Simulation summary

Formula, Case, Functional, Average DOS within approximately ±0.2 eV of the Fermi level [states/eV per atom], Average Fermi velocity [10⁵ m/s], Unscreened plasma energy averaged over polarisation directions [eV], ⟨ρλ⟩ (orientational average) [10⁻¹⁶ Ω m²]
fluorite-type AuGa2, at 2.5 GPa, r²SCAN, 0.279, 11.69, 7.716, 11.08